Calculated properties

| compound | symmetry | functional | result |
|---|---|---|---|
| Te | Pm-3m | r²SCAN+rVV10 | average net Bader charge per Te atom 0.00 e |
| Cs2Cd3Te4 | Ibam | r²SCAN+rVV10 | CBM effective mass 0.22 m_e |
| YIr2Al5 | Immm | r²SCAN | absorption cross section per particle volume (C_abs/V) for a small sphere immersed in water, 400 to 700 nm 18 μm²/μm³; absorption cross section per particle volume (C_abs/V) for a small sphere immersed in water, 700 to 1350 nm 5.1 μm²/μm³ |
| Ba2CaB18 | P4/mmm | r²SCAN | N_5d(E_F) of Ba in states/(eV·Ba atom) 0.014; N_3d(E_F) of Ca in states/(eV·Ca atom) 0.010; N_2p(E_F) of B in states/(eV·B atom) 0.011 |
| TaCo4Rh | F-43m | r²SCAN | Ta magnetic moment -0.34 μ_B; Co magnetic moment 1.89 μ_B; Rh magnetic moment 0.57 μ_B |
| YMg3Ag2 | P63/mmc | r²SCAN | average net Bader charge per Y atom 1.56 e; average net Bader charge per Mg atom 1.31 e; average net Bader charge per Ag atom -2.74 e |
| Hf2ZrNi4Ge4 | Immm | r²SCAN | average net Bader charge per Hf atom 1.66 e; average net Bader charge per Zr atom 1.54 e; average net Bader charge per Ni atom -0.44 e; average net Bader charge per Ge atom -0.78 e |
| ThAm2O6 | P-3m1 | r²SCAN | reflectance dip wavelength 690 nm; reflectivity at the dip 7 % |
| SrCa2Ag2 | P4/mbm | r²SCAN | incompressibility 30 GPa |
| Ba5Sr2Mg | Pmc21 | r²SCAN | incompressibility 10 GPa |
| Li4CuO3 | Cc | HSE06 | computed minimum vertical gap between the valence and conduction bands 3.16 eV |
| LiTlSr2Br6 | R3 | r²SCAN+rVV10 | ΔE_hull 81 meV/atom; cohesive energy per atom 3.60 eV/atom; ρ_calc 4.22 g cm⁻³; formation energy per atom including spin-orbit coupling -1.905 eV/atom |